{"compound": "bulk SnF4", "space_group": "I4/mmm", "system": "etch reaction SnF4(s) + 3 CF3COOH(g) → SnF(CF3COO)3(g) + 3 HF(g)", "method": "r²SCAN+rVV10", "overall reaction energy per atom removed [eV]": 1.75}
{"compound": "α-quartz O2Si", "system": "F_O–Sn_Si complex, global-minimum configuration found for each charge state", "method": "DFT-HSE06", "remark": "not checked against measurements", "relaxation volume (charge +1, Fermi level at the valence band top) [Å³]": 5.7, "relaxation volume (charge +1, Fermi level at the conduction band bottom) [Å³]": 22.6, "slope of the formation energy with tensile biaxial strain in the (001) plane (charge +1, Fermi level at the valence band top) [meV/%]": -22, "slope of the formation energy with tensile strain under uniaxial stress along [100] (charge +1, Fermi level at the valence band top, minimum over orientations) [meV/%]": -55, "slope of the formation energy with tensile strain under uniaxial stress along [100] (charge +1, Fermi level at the valence band top, maximum over orientations) [meV/%]": 50}
{"compound": "one Xe atom on free-standing monolayer h-BN with a 16-atom hole (four rings, fused as in pyrene) whose 10 rim atoms each carry one H", "system": "relaxed defect asymmetric between its two sides, one designated the upper", "method": "r²SCAN+rVV10", "remark": "r2SCAN+rVV10 missed its lab check on the few such cases measured; only a gas that has settled in a well meets a barrier", "energy relative to the free gas (at the transition state for passing through) [eV]": -0.136}
{"compound": "adsorbate-free W (110) facet", "system": "Si atom (bonded to 2 H and 2 I, and to 4 W of the surface) of intact adsorbed SiH2I2, surface coverage 0.88 nm⁻²", "method": "PBEsol ΔSCF on r²SCAN+rVV10 geometries", "remark": "not checked against measurements; at best metastable, as a reacted form is lower", "core-level Si 2p3/2 binding-energy shift (relative to Si bonded to 2 H and 2 I in gaseous SiH2I2, after adding the adsorbate-free surface's work function) [eV]": -2.69}
{"compound": "bulk ZnTe (F-43m) in which Li substitutes for 6.25% of the Zn (N_Li = 1.1×10²¹ cm⁻³)", "system": "periodically arranged neutral impurities, cell dimensions from r2SCAN+rVV10 for the undoped crystal, no spin-orbit interaction", "method": "LAK on r²SCAN geometries", "remark": "not checked against measurements", "energy of the conduction valley at L relative to the band edge (undoped host) [eV]": 0.256, "change on doping in the energy of the conduction valley at L relative to the band edge [eV]": -0.026}
{"compound": "amorphous HfO2 bearing 6.7 OH groups per square nanometer", "system": "Si atom (bonded to 4 I, and to 2 O of the surface) of intact adsorbed SiI4, surface coverage 0.84 nm⁻²", "method": "PBEsol ΔSCF on r²SCAN+rVV10 geometries", "remark": "its lab check passed, but had no case like this; one small patch, and a learned potential made the glass; at best metastable, as a reacted form is lower", "core-level Si 2p3/2 binding energy (from the vacuum level of the adsorbate-free surface, calibrated to one measured line) [eV]": 106.86}
{"compound": "Ta(110) (clean surface)", "system": "ordered monolayer of the phosphonic acid C11H23O3P (R-PO(OH)2 → RPO3H* + ½ H2, R = undec-10-enyl)", "method": "r²SCAN+rVV10 on rev-vdW-DF2 geometries", "remark": "not checked against measurements; a small difference, which magnifies errors", "reaction energy per added molecule (on going from 3.72 to 4.35 per nm², negative if favourable) [eV]": -3.3, "reaction energy per added molecule (on going from 4.35 to 5.21 per nm², negative if favourable) [eV]": -2.9}
{"compound": "ordered Ga0.125Al0.875N", "space_group": "Cm", "system": "Au_Ga defect, alloy with ordered site occupancies", "method": "DFT-HSE06", "emission width at 300 K (hole capture at charge -2) [eV]": 0.50}